Calculated properties

NiPd3Ge2Si2 (space group Pm) | RPBE | near-Fermi-level density of states (DOS, window half-width ≈ 0.4 eV): 0.324 states/eV per atom | energy relative to the composition-weighted average of Ni<sub>2</sub>GeSi and Pd<sub>2</sub>GeSi in their Pmc21 forms: 18.18 meV/atom
Mg14ZnGa (space group Amm2) | PBE | near-Fermi-level density of states (DOS, window half-width ≈ 0.4 eV): 0.399 states/eV per atom
Zr<sub>10</sub>Al<sub>6</sub>O (space group P-31m) | r2SCAN | near-Fermi-level density of states (DOS, window half-width ≈ 0.4 eV): 0.805 states/eV per atom
La<sub>3</sub>ScGe<sub>3</sub> (space group P-6m2) | RPBE | near-Fermi-level density of states (DOS, window half-width ≈ 0.4 eV): 0.620 states/eV per atom
Sn<sub>3</sub>Ge<sub>5</sub>CSi<sub>3</sub> (space group P3m1), Al replacing Ge (Al<sub>Ge</sub>) (site 5 of 5), doped with 6.67% aluminum | rev-vdW-DF2 | near-Fermi-level density of states (DOS, window half-width ≈ 0.4 eV): 0.102 states/eV per atom
ZrTa<sub>2</sub>C<sub>3</sub> (space group P-3m1), Hf replacing Zr (Hf<sub>Zr</sub>), 1-in-4 replacement | SCAN | near-Fermi-level density of states (DOS, window half-width ≈ 0.4 eV): 0.275 states/eV per atom
LuFeGaO<sub>4</sub> (space group R3m), neutral antisite Ga on the Lu sublattice (Ga<sub>Lu</sub>), 28-atom simulation cell | PBE | near-Fermi-level density of states (DOS, window half-width ≈ 0.4 eV): 0.383 states/eV per atom | degree of spin polarisation around E<sub>F</sub>: -94.33 % | net spin magnetisation per cell: 16.25 μ_B | largest local magnetic moment (spin contribution): 3.594 μ_B
Si4GeC3 (space group P-43m), N substituting for C, 8.33% N | r2SCAN | near-Fermi-level density of states (DOS, window half-width ≈ 0.4 eV): 0.048 states/eV per atom
HfScW2VMo (space group Cm) | WC | near-Fermi-level density of states (DOS, window half-width ≈ 0.4 eV): 1.172 states/eV per atom
CoAgAl<sub>2</sub> (space group P4/mmm), -3% biaxial strain in the (001) plane, indexed on the ordered cell | PBEsol | near-Fermi-level density of states (DOS, window half-width ≈ 0.4 eV): 0.405 states/eV per atom | degree of spin polarisation around E<sub>F</sub>: 9.39 % | largest local magnetic moment (spin contribution): 0.372 μ_B
B2 MgAu (space group Pm-3m), neutral Mg vacancy, 32-atom cell | PW91 (remark: doubtful) | near-Fermi-level density of states (DOS, window half-width ≈ 0.4 eV): 0.300 states/eV per atom
YSc2N3 (space group I4/mmm) | PBEsol | near-Fermi-level density of states (DOS, window half-width ≈ 0.4 eV): 0.040 states/eV per atom
Al<sub>3</sub>Co (space group Pm-3m) | LDA | near-Fermi-level density of states (DOS, window half-width ≈ 0.4 eV): 0.410 states/eV per atom
aurostibite (AuSb<sub>2</sub>), neutral Au-site vacancy (V<sub>Au</sub>), 24-atom simulation cell | PBEsol | near-Fermi-level density of states (DOS, window half-width ≈ 0.4 eV): 0.471 states/eV per atom
MnS<sub>2</sub> (space group Pa-3) | PBEsol | near-Fermi-level density of states (DOS, window half-width ≈ 0.4 eV): 0.657 states/eV per atom | degree of spin polarisation around E<sub>F</sub>: -95.04 % | largest local magnetic moment (spin contribution): 1.032 μ_B [observed: MnS2 (pyrite, Pa-3): ordered moment = 5 μB (for Mn)]
RhCo (space group P-6m2), Ni replacing Co (Ni<sub>Co</sub>), 12.5% Ni doping, +2% biaxial strain in the (0001) plane | r2SCAN | near-Fermi-level density of states (DOS, window half-width ≈ 0.4 eV): 0.828 states/eV per atom | degree of spin polarisation around E<sub>F</sub>: -43.85 % | net spin magnetisation per cell: 20.93 μ_B | largest local magnetic moment (spin contribution): 2.202 μ_B
ordered Sn<sub>0.1</sub>Ge<sub>0.7</sub>Si<sub>0.2</sub> (space group R3m), Ga replacing Si (Ga<sub>Si</sub>) (next to 4 Ge), doped with 16.7% gallium | LDA | near-Fermi-level density of states (DOS, window half-width ≈ 0.4 eV): 0.101 states/eV per atom
PbSi<sub>2</sub>Ge<sub>3</sub> (space group Imm2), As replacing Ge (As<sub>Ge</sub>) (next to 2 Pb and 2 Si), doped with 3.7% arsenic | PBEsol | near-Fermi-level density of states (DOS, window half-width ≈ 0.4 eV): 0.129 states/eV per atom
Ni3InBi (space group P-6m2), Ga substituting for In, 1 in 6 | LDA | near-Fermi-level density of states (DOS, window half-width ≈ 0.4 eV): 0.718 states/eV per atom
Th<sub>2</sub>Ga (space group I4/mcm), Si replacing Ga (Si<sub>Ga</sub>), 1-in-8 replacement | r²SCAN+D4 | near-Fermi-level density of states (DOS, window half-width ≈ 0.4 eV): 0.953 states/eV per atom
SnSTe (space group P3m1) | r2SCAN | near-Fermi-level density of states (DOS, window half-width ≈ 0.4 eV): 0.254 states/eV per atom
TiIrO4 (space group Cmmm) | LDA | near-Fermi-level density of states (DOS, window half-width ≈ 0.4 eV): 0.357 states/eV per atom
rock-salt HfC, P replacing C (P<sub>C</sub>), 1-in-16 replacement | PBE | near-Fermi-level density of states (DOS, window half-width ≈ 0.4 eV): 0.152 states/eV per atom
AgInTe<sub>2</sub> (space group R-3m), neutral antisite Te on the In sublattice (Te<sub>In</sub>), 28-atom simulation cell | optB88-vdW | near-Fermi-level density of states (DOS, window half-width ≈ 0.4 eV): 0.443 states/eV per atom
NiAs-type TiS | r2SCAN | near-Fermi-level density of states (DOS, window half-width ≈ 0.4 eV): 0.612 states/eV per atom
ordered Ge<sub>0.375</sub>Sn<sub>0.625</sub> (space group Cm) | PBE | near-Fermi-level density of states (DOS, window half-width ≈ 0.4 eV): 0.174 states/eV per atom
NbMoS<sub>4</sub> (space group P-6m2), at a (0001) biaxial strain of +3% | PBE+D3(BJ) (remark: doubtful) | near-Fermi-level density of states (DOS, window half-width ≈ 0.4 eV): 0.378 states/eV per atom
cubic LuH<sub>2</sub> | LDA | near-Fermi-level density of states (DOS, window half-width ≈ 0.4 eV): 0.199 states/eV per atom
AlB2-type NbB<sub>2</sub>, at a (0001) biaxial strain of +1.2% | PBEsol | near-Fermi-level density of states (DOS, window half-width ≈ 0.4 eV): 0.330 states/eV per atom
ordered Sn<sub>0.5</sub>Ge<sub>0.5</sub> (space group P4/nmm) | PBEsol | near-Fermi-level density of states (DOS, window half-width ≈ 0.4 eV): 0.501 states/eV per atom
InAlAsSb (space group P3m1), neutral antisite Sb on the Al sublattice (Sb<sub>Al</sub>), 36-atom simulation cell | LDA | near-Fermi-level density of states (DOS, window half-width ≈ 0.4 eV): 0.100 states/eV per atom
Zr3Cu2Zn (space group Fd-3m), neutral Zn-on-Zr antisite, 24-atom cell | revTPSS | near-Fermi-level density of states (DOS, window half-width ≈ 0.4 eV): 0.967 states/eV per atom